First-principles data

Formula; Symmetry; System; Method; Remark; Result
clean (110) face of GeO₂ in the tetragonal rutile structure; -; "etch step *GeCl2 + HCl(g) → *GeCl2-Cl + H (on 1 O) (HCl splitting its H-Cl bond; once the site has reacted with 2 HCl), computational cell spanning 1.07 nm² in the surface plane"; transition-state theory on rev-vdW-DF2//r²SCAN+rVV10; "not checked against measurements; sensitive to the slab's thickness"; "log10 of the rate of crossing the barrier in s⁻¹ (from the gas at 1 Torr, per free site, 25 °C) -7.0; log10 of the rate of crossing the barrier in s⁻¹ (from the gas at 1 Torr, per free site, 250 °C) -3.0; log10 of the rate of crossing the barrier in s⁻¹ (from the gas at 1 Torr, per free site, 600 °C) -0.8; log10 of the rate constant of crossing the barrier in s⁻¹ (from the adsorbed state, 25 °C) -4.7; log10 of the rate constant of crossing the barrier in s⁻¹ (from the adsorbed state, 250 °C) 2.4; log10 of the rate constant of crossing the barrier in s⁻¹ (from the adsorbed state, 600 °C) 6.1"
amorphous Ga-Zn oxide (Ga:Zn = 5:1); -; "O atom (bonded to 3 Ga; 2.82 Å from the defect) at an O vacancy with one H 3.9 Å away (charge -1; as H on metal; the missing O was bonded to 2 Ga and 2 Zn; the metals nearest to the vacant site are Ga at 1.4 Å, Ga at 1.7 Å, Ga at 2.1 Å, Ga at 3.0 Å and Ga at 3.6 Å)"; r2SCAN; "such values missed their lab check; a learned potential made the glass; metals trap two of the electrons"; "quadrupole coupling C_Q of ¹⁷O 6.42 MHz; field-gradient asymmetry η 0.76"
2H-molybdenum disulfide; P6₃/mmc; Se(S) defect, 2H polytype, at the measured lattice, charge 0, atom: Mo with 5 S at 2.40 Å and 1 Se at 2.52 Å, 2.5 Å from the defect; HSE06 ΔSCF on r²SCAN geometries; such values missed their lab check, which had only other elements; core-level Mo 3d binding-energy shift (relative to the perfect crystal) -0.08 eV
amorphous In-Ga-Zn oxide (In:Ga:Zn = 2:1:3); -; O atom (bonded to 1 Ga and 2 Zn at 1.84 to 1.96 Å), defect-free, quenched sample 7; r²SCAN with semicore states; "such values missed their lab check; a learned potential made the glass"; quadrupole coupling C_Q of ¹⁷O 4.47 MHz
hydroxylated wurtzite ZnO(0001), with 5.6 bridging OH per nm²; -; "surface Zn atom (bonded to 3 O, and to N of the adsorbate; 1.2 Å below the adsorbate-free surface's top heavy atom) beside intact adsorbed NH3, coverage 0.92 per nm²"; r²SCAN ΔSCF on r²SCAN+rVV10 geometries; "the slab has an unscreened polarization field; a bond of the surface opens"; final-state (screening) part of the Zn 2p3/2 shift (relative to the substrate's own line) 0.15 eV
a-Ga-Zn-O (cation ratio Ga:Zn = 2:1); -; "O atom (bonded to 3 Ga; 2.94 Å from the defect) at an O vacancy holding one H (charge +1; as H on metal; the missing O was bonded to 3 Ga; nearest metals Ga at 1.6 Å, Ga at 2.2 Å, Ga at 2.7 Å, Zn at 3.2 Å and Ga at 3.5 Å)"; r2SCAN; "such values missed their lab check; a learned potential made the glass"; "quadrupole coupling C_Q of ¹⁷O 5.53 MHz; field-gradient asymmetry η 0.50"
reaction Ru(PhEt)(chd)* → Ru(cyclo[C(CH2CH2)CHCHCHCHCH])(chd)* + H* on Ru(10-15); -; PhEt: ethylbenzene, chd: 1,3-cyclohexadiene; harmonic transition-state theory on rev-vdW-DF2; "this method missed its lab check on barriers; a bond is so stretched that an adsorbate may be little more than its pieces; an adsorbate's ring lies on the surface, and has nearly left its metal"; "log10 of the forward rate constant in s⁻¹ (200 °C) 8.1; log10 of the forward rate constant in s⁻¹ (300 °C) 8.9; log10 of the forward rate constant in s⁻¹ (400 °C) 9.4"
SiH₂I/CoSi₂(111) (Si termination, CO precoverage 3.6 nm⁻²); -; 1.12 nm² of surface per periodic cell; rev-vdW-DF2; -; "shortest bond from adsorbate Si to surface Co 2.28 Å; shortest bond from adsorbate Si to surface Si 2.70 Å; shortest bond from adsorbate I to surface Si 2.99 Å; Si-H bond length within the adsorbate 1.50 Å; Si-I bond length within the adsorbate 2.61 Å"
bixbyite In2O3; Ia-3; Ge on In's site next to Mg on In's site, charge 0, on the In site with 6 O at 2.18 Å and the In site with 6 O at 2.13 to 2.23 Å; r2SCAN; such values missed their lab check; "initial-state O 1s binding-energy shift from the perfect crystal (mean over 2 atoms 3.4 Å from the defect's centre) 0.23 eV; initial-state O 1s binding-energy shift from the perfect crystal (one atom 3.6 Å from the defect's centre) -0.55 eV"
CH₃CH₂OH* dissociation to CH₂CH₂OH* + H* on Cl/Ir(111) with 7.8 Cl atoms/nm²; -; 1.03 nm² of surface per periodic cell; harmonic transition-state theory on optB88-vdW//rev-vdW-DF2; "the same calculation in rev-vdW-DF2 missed its lab check on clean surfaces' barriers; the barrier may be too high, as the path starts above the reactants' lowest state; the search may have missed a lower arrangement of the layer"; log10 of the reaction probability per collision from the gas (300 °C, if the layer doesn't block it) -11.5
gaseous Mo(NtBu)2(OH); -; name: bis(tert-butylimido)(hydroxo)molybdenum; G0W0@ωB97X-D3(BJ)//ωB97X-D3(BJ); not checked against measurements; "binding energy of occupied level 19 (counted from the highest, with levels of like energy grouped) 17.6 eV; binding energy of occupied level 20 (counted from the highest, with levels of like energy grouped) 22.3 eV; binding energy of occupied level 21 (counted from the highest, with levels of like energy grouped) 22.7 eV; binding energy of occupied level 22 (counted from the highest, with levels of like energy grouped) 26.5 eV; binding energy of occupied level 23 (counted from the highest, with levels of like energy grouped) 29.7 eV"
a-Ga-Zn-O (cation ratio Ga:Zn = 1:2); -; "O atom (bonded to 4 Zn; 2.69 Å from the defect) at an O vacancy with one H 2.6 Å away (charge -1; as H on metal; the missing O was bonded to 4 Zn; the metals nearest to the vacant site are Zn at 1.5 Å, Zn at 1.6 Å, Zn at 1.8 Å, Zn at 2.1 Å and Zn at 3.5 Å)"; HSE06 on r²SCAN geometries; "such values missed their lab check; a learned potential made the glass; metals trap two of the electrons, and in HSE06 such forms are almost never as stable as charge +1"; quadrupole coupling C_Q of ¹⁷O -3.28 MHz